According to scalar-relativistic MP2, a pair of neutral V and Ba atoms in vacuum (lowest state found, classical two-body scattering using the repulsive portion of V(R), COM collision energy) (remark: not checked against measurements; less sure, as one determinant describes the pair poorly) has a momentum-transfer cross section at 100 eV of 4.57 Å², a momentum-transfer cross section at 300 eV of 2.84 Å², a momentum-transfer cross section at 1000 eV of 1.49 Å² and a momentum-transfer cross section at 3000 eV of 0.776 Å².
According to scalar-relativistic r²SCAN, a pair of neutral Cl and Hg atoms in vacuum (lowest state found, classical two-body scattering using the repulsive portion of V(R), COM collision energy) (remark: not checked against measurements) has a momentum-transfer cross section at 100 eV of 4.36 Å², a momentum-transfer cross section at 300 eV of 2.71 Å², a momentum-transfer cross section at 1000 eV of 1.48 Å² and a momentum-transfer cross section at 3000 eV of 0.759 Å².
According to scalar-relativistic MP2, a pair of neutral B and Ne atoms in vacuum (lowest state found, classical two-body scattering using the repulsive portion of V(R), COM collision energy) (remark: not checked against measurements) has a momentum-transfer cross section at 100 eV of 1.28 Å² and a momentum-transfer cross section at 300 eV of 0.672 Å².
According to scalar-relativistic r²SCAN, an isolated pair of neutral H and In atoms (lowest electronic state found, classical scattering by the repulsive part of the potential, by centre-of-mass energy) (remark: not checked against measurements) has a momentum-transfer cross section at 100 eV of 1.11 Å², a momentum-transfer cross section at 300 eV of 0.531 Å², a momentum-transfer cross section at 1000 eV of 0.196 Å² and a momentum-transfer cross section at 3000 eV of 0.0627 Å².
At the scalar-relativistic LDA level, a pair of neutral Sc and Tc atoms in vacuum (lowest state found, classical two-body scattering using the repulsive portion of V(R), COM collision energy) (remark: not checked against measurements) shows a momentum-transfer cross section at 100 eV of 3.59 Å², a momentum-transfer cross section at 300 eV of 2.35 Å², a momentum-transfer cross section at 1000 eV of 1.32 Å² and a momentum-transfer cross section at 3000 eV of 0.659 Å².
At the scalar-relativistic CCSD(T) level, a pair of neutral S and Sb atoms in vacuum (lowest state found, classical two-body scattering using the repulsive portion of V(R), COM collision energy) (remark: not checked against measurements) shows a momentum-transfer cross section at 100 eV of 4.33 Å², a momentum-transfer cross section at 300 eV of 2.56 Å² and a momentum-transfer cross section at 1000 eV of 1.33 Å².
According to scalar-relativistic PBE0, a pair of neutral Ru and Pt atoms in vacuum (lowest state found, classical two-body scattering using the repulsive portion of V(R), COM collision energy) (remark: not checked against measurements) has a momentum-transfer cross section at 100 eV of 4.96 Å², a momentum-transfer cross section at 300 eV of 3.36 Å², a momentum-transfer cross section at 1000 eV of 2.02 Å² and a momentum-transfer cross section at 3000 eV of 1.14 Å².
At the scalar-relativistic r²SCAN level, a pair of neutral N and I atoms in vacuum (lowest state found, classical two-body scattering using the repulsive portion of V(R), COM collision energy) (remark: not checked against measurements) shows a momentum-transfer cross section at 100 eV of 3.16 Å², a momentum-transfer cross section at 300 eV of 1.82 Å², a momentum-transfer cross section at 1000 eV of 0.867 Å² and a momentum-transfer cross section at 3000 eV of 0.384 Å².
According to scalar-relativistic MP2, a pair of neutral Si and W atoms in vacuum (lowest state found, classical two-body scattering using the repulsive portion of V(R), COM collision energy) (remark: not checked against measurements; less sure, as one determinant describes the pair poorly) has a momentum-transfer cross section at 100 eV of 3.93 Å² and a momentum-transfer cross section at 300 eV of 2.42 Å².
At the scalar-relativistic CCSD(T) level, a pair of neutral Li and As atoms in vacuum (lowest state found, classical two-body scattering using the repulsive portion of V(R), COM collision energy) (remark: not checked against measurements) shows a momentum-transfer cross section at 100 eV of 1.69 Å², a momentum-transfer cross section at 300 eV of 0.873 Å², a momentum-transfer cross section at 1000 eV of 0.345 Å² and a momentum-transfer cross section at 3000 eV of 0.130 Å².
At the scalar-relativistic r²SCAN level, a pair of neutral B and Te atoms in vacuum (lowest state found, classical two-body scattering using the repulsive portion of V(R), COM collision energy) (remark: not checked against measurements) shows a momentum-transfer cross section at 100 eV of 2.80 Å², a momentum-transfer cross section at 300 eV of 1.54 Å², a momentum-transfer cross section at 1000 eV of 0.709 Å² and a momentum-transfer cross section at 3000 eV of 0.298 Å².
At the scalar-relativistic Hartree-Fock level, a pair of neutral Cl and Ga atoms in vacuum (lowest state found, classical two-body scattering using the repulsive portion of V(R), COM collision energy) (remark: not checked against measurements) shows a momentum-transfer cross section at 100 eV of 3.41 Å², a momentum-transfer cross section at 300 eV of 1.95 Å², a momentum-transfer cross section at 1000 eV of 1.01 Å² and a momentum-transfer cross section at 3000 eV of 0.483 Å².
At the scalar-relativistic MP2 level, a pair of neutral K and Ca atoms in vacuum (lowest state found, classical two-body scattering using the repulsive portion of V(R), COM collision energy) (remark: not checked against measurements) shows a momentum-transfer cross section at 100 eV of 3.79 Å², a momentum-transfer cross section at 300 eV of 2.05 Å², a momentum-transfer cross section at 1000 eV of 0.951 Å² and a momentum-transfer cross section at 3000 eV of 0.417 Å².
At the scalar-relativistic PBE0 level, a pair of neutral P and Zr atoms in vacuum (lowest state found, classical two-body scattering using the repulsive portion of V(R), COM collision energy) (remark: not checked against measurements) shows a momentum-transfer cross section at 100 eV of 3.89 Å², a momentum-transfer cross section at 300 eV of 2.33 Å², a momentum-transfer cross section at 1000 eV of 1.12 Å² and a momentum-transfer cross section at 3000 eV of 0.535 Å².
At the scalar-relativistic Hartree-Fock level, an isolated pair of neutral Ga and Ag atoms (lowest electronic state found, classical scattering by the repulsive part of the potential, by centre-of-mass energy) (remark: not checked against measurements) shows a momentum-transfer cross section at 100 eV of 4.43 Å², a momentum-transfer cross section at 300 eV of 2.83 Å², a momentum-transfer cross section at 1000 eV of 1.52 Å² and a momentum-transfer cross section at 3000 eV of 0.814 Å².
At the scalar-relativistic MP2 level, a pair of neutral S and Cr atoms in vacuum (lowest state found, classical two-body scattering using the repulsive portion of V(R), COM collision energy) (remark: not checked against measurements) shows a momentum-transfer cross section at 100 eV of 3.00 Å², a momentum-transfer cross section at 300 eV of 1.83 Å², a momentum-transfer cross section at 1000 eV of 0.895 Å² and a momentum-transfer cross section at 3000 eV of 0.405 Å².
At the scalar-relativistic LDA level, a pair of neutral Ba and Pb atoms in vacuum (lowest state found, classical two-body scattering using the repulsive portion of V(R), COM collision energy) (remark: not checked against measurements) shows a momentum-transfer cross section at 100 eV of 6.43 Å², a momentum-transfer cross section at 300 eV of 4.10 Å², a momentum-transfer cross section at 1000 eV of 2.37 Å² and a momentum-transfer cross section at 3000 eV of 1.32 Å².
According to scalar-relativistic PBE0, a pair of neutral Hg and Pb atoms in vacuum (lowest state found, classical two-body scattering using the repulsive portion of V(R), COM collision energy) (remark: not checked against measurements) has a momentum-transfer cross section at 100 eV of 6.31 Å², a momentum-transfer cross section at 300 eV of 4.22 Å², a momentum-transfer cross section at 1000 eV of 2.48 Å² and a momentum-transfer cross section at 3000 eV of 1.43 Å².
At the scalar-relativistic CCSD(T) level, an isolated pair of neutral Cl and Sn atoms (lowest electronic state found, classical scattering by the repulsive part of the potential, by centre-of-mass energy) (remark: not checked against measurements) shows a momentum-transfer cross section at 100 eV of 4.34 Å² and a momentum-transfer cross section at 300 eV of 2.57 Å².
According to scalar-relativistic CCSD(T), an isolated pair of neutral C and Kr atoms (lowest electronic state found, classical scattering by the repulsive part of the potential, by centre-of-mass energy) (remark: not checked against measurements) has a momentum-transfer cross section at 100 eV of 2.58 Å², a momentum-transfer cross section at 300 eV of 1.43 Å², a momentum-transfer cross section at 1000 eV of 0.632 Å² and a momentum-transfer cross section at 3000 eV of 0.267 Å².
At the scalar-relativistic LDA level, a pair of neutral B and Si atoms in vacuum (lowest state found, classical two-body scattering using the repulsive portion of V(R), COM collision energy) (remark: not checked against measurements) shows a momentum-transfer cross section at 100 eV of 1.69 Å², a momentum-transfer cross section at 300 eV of 0.825 Å², a momentum-transfer cross section at 1000 eV of 0.333 Å² and a momentum-transfer cross section at 3000 eV of 0.113 Å².
According to scalar-relativistic MP2, an isolated pair of neutral Rb and Xe atoms (lowest electronic state found, classical scattering by the repulsive part of the potential, by centre-of-mass energy) (remark: not checked against measurements) has a momentum-transfer cross section at 100 eV of 6.22 Å², a momentum-transfer cross section at 300 eV of 3.62 Å², a momentum-transfer cross section at 1000 eV of 1.90 Å² and a momentum-transfer cross section at 3000 eV of 0.993 Å².
According to scalar-relativistic ωB97M-V, a pair of neutral Al and Mn atoms in vacuum (lowest state found, classical two-body scattering using the repulsive portion of V(R), COM collision energy) (remark: not checked against measurements) has a momentum-transfer cross section at 100 eV of 2.97 Å², a momentum-transfer cross section at 300 eV of 1.73 Å², a momentum-transfer cross section at 1000 eV of 0.789 Å² and a momentum-transfer cross section at 3000 eV of 0.359 Å².
According to scalar-relativistic MP2, a pair of neutral Mn and La atoms in vacuum (lowest state found, classical two-body scattering using the repulsive portion of V(R), COM collision energy) (remark: not checked against measurements; less sure, as one determinant describes the pair poorly; far from CCSD(T), as second order isn't enough) has a momentum-transfer cross section at 100 eV of 4.04 Å², a momentum-transfer cross section at 300 eV of 2.66 Å², a momentum-transfer cross section at 1000 eV of 1.50 Å² and a momentum-transfer cross section at 3000 eV of 0.795 Å².
At the scalar-relativistic PBE0 level, a pair of neutral Ar and Te atoms in vacuum (lowest state found, classical two-body scattering using the repulsive portion of V(R), COM collision energy) (remark: not checked against measurements) shows a momentum-transfer cross section at 100 eV of 4.77 Å², a momentum-transfer cross section at 300 eV of 2.83 Å², a momentum-transfer cross section at 1000 eV of 1.42 Å² and a momentum-transfer cross section at 3000 eV of 0.687 Å².
According to scalar-relativistic r²SCAN, a pair of neutral Si and Xe atoms in vacuum (lowest state found, classical two-body scattering using the repulsive portion of V(R), COM collision energy) (remark: not checked against measurements) has a momentum-transfer cross section at 100 eV of 4.64 Å², a momentum-transfer cross section at 300 eV of 2.61 Å², a momentum-transfer cross section at 1000 eV of 1.29 Å² and a momentum-transfer cross section at 3000 eV of 0.607 Å².
At the scalar-relativistic ωB97M-V level, a pair of neutral Cl and Hf atoms in vacuum (lowest state found, classical two-body scattering using the repulsive portion of V(R), COM collision energy) (remark: not checked against measurements) shows a momentum-transfer cross section at 100 eV of 4.17 Å², a momentum-transfer cross section at 300 eV of 2.55 Å², a momentum-transfer cross section at 1000 eV of 1.34 Å² and a momentum-transfer cross section at 3000 eV of 0.693 Å².
At the scalar-relativistic LDA level, an isolated pair of neutral F and Nb atoms (lowest electronic state found, classical scattering by the repulsive part of the potential, by centre-of-mass energy) (remark: not checked against measurements) shows a momentum-transfer cross section at 100 eV of 2.65 Å², a momentum-transfer cross section at 300 eV of 1.64 Å², a momentum-transfer cross section at 1000 eV of 0.841 Å² and a momentum-transfer cross section at 3000 eV of 0.382 Å².
At the scalar-relativistic PBE0 level, a pair of neutral K and La atoms in vacuum (lowest state found, classical two-body scattering using the repulsive portion of V(R), COM collision energy) (remark: not checked against measurements) shows a momentum-transfer cross section at 100 eV of 4.96 Å², a momentum-transfer cross section at 300 eV of 2.92 Å², a momentum-transfer cross section at 1000 eV of 1.45 Å² and a momentum-transfer cross section at 3000 eV of 0.722 Å².
At the scalar-relativistic MP2 level, an isolated pair of neutral C and Cs atoms (lowest electronic state found, classical scattering by the repulsive part of the potential, by centre-of-mass energy) (remark: not checked against measurements) shows a momentum-transfer cross section at 100 eV of 3.15 Å², a momentum-transfer cross section at 300 eV of 1.76 Å², a momentum-transfer cross section at 1000 eV of 0.815 Å² and a momentum-transfer cross section at 3000 eV of 0.351 Å².
According to scalar-relativistic CCSD(T), a pair of neutral In and Ta atoms in vacuum (lowest state found, classical two-body scattering using the repulsive portion of V(R), COM collision energy) (remark: not checked against measurements) has a momentum-transfer cross section at 100 eV of 5.48 Å².
According to scalar-relativistic Hartree-Fock, a pair of neutral Se and In atoms in vacuum (lowest state found, classical two-body scattering using the repulsive portion of V(R), COM collision energy) (remark: not checked against measurements) has a momentum-transfer cross section at 100 eV of 4.73 Å², a momentum-transfer cross section at 300 eV of 3.02 Å², a momentum-transfer cross section at 1000 eV of 1.70 Å² and a momentum-transfer cross section at 3000 eV of 0.883 Å².